NbTaGe [P4/nmm] by PBEsol (remark: doubtful: two programs disagree under PBEsol) => extinction coefficient at 589 nm 2.751
Sr2Ca2AsBiO [I4mm], +3% biaxial strain in (110), no Poisson relaxation by HSE06 (remark: doubtful) => extinction coefficient at 589 nm 0.190
W3MoO12 [I4mm], +1.2% uniaxial strain along [100] by PBEsol (remark: doubtful) => extinction coefficient at 589 nm 0.506
W2Si [P-31m] by r2SCAN (remark: doubtful: two programs disagree under PBEsol) => extinction coefficient at 589 nm 2.336
Hf4CdC2As [P-6m2] by PBEsol (remark: doubtful: two programs disagree under PBEsol) => extinction coefficient at 589 nm 2.558
Ag3CuS2 [I41/a], (001) in-plane biaxial strain of -1.6% by PBEsol (remark: doubtful) => extinction coefficient at 589 nm 1.482
CuCd2GaS4 [Pmn21] by M11 (remark: doubtful) => extinction coefficient at 589 nm 0.000
RbNiO6I [P312], at 6 gigapascals by r2SCAN (remark: doubtful: two programs disagree under PBEsol) => extinction coefficient at 589 nm 0.577, real refractive index (193 nm) 1.373, extinction coefficient at 193 nm 0.655